Simulation summary

compound; symmetry; functional; formation energy from the elements [eV per atom]
V2IrB2; Pnnm; r2SCAN; -0.76
O5PTa; No. 62; r2SCAN; -2.80
BiCuO40Pb6Ti16; No. 1; r2SCANh; -2.79
Bi2CsK2O12Ta3; No. 166; r2SCAN; -2.40
Ni6HgIn; P-6m2; r2SCAN+rVV10; 0.07
Al2B2BaO7; No. 155; r2SCAN; -3.06
As2Hf3; No. 62; r2SCAN; -1.02
B2MgSe4; No. 82; HSEsol; -0.52
Ag2S4SiZn; No. 82; r2SCAN; -0.61
Ca3HfZn10; No. 71; r2SCAN; -0.22
AgAsMnO4; No. 62; r2SCAN+U+rVV10; -1.43
Mn2Pt2Cu3; C2/m; r2SCAN; -0.31